Calculated properties

1. fluorinated α-Al2O3(0001), with 15.3 F per nm², reaction AlBr2* + F* → Al vacancy + AlFBr2(g) at a top Al atom (originally bonded to 3 O and 3 F), 1.37 nm² cell: r2SCAN+rVV10 (remark: not checked against measurements; a state may be metastable) etch product desorption energy 2.05 eV
2. 5-fold site of α-AlF3(01-12), reaction Al(en)* + 3 F* → Al vacancy + AlF3(en)(g) (en = ethylenediamine) at a top Al atom (originally bonded to 5 F), A = 1.92 nm² per surface cell: HSE06-D3(BJ)//r2SCAN+rVV10 (remark: not checked against measurements) etch product desorption energy 6.33 eV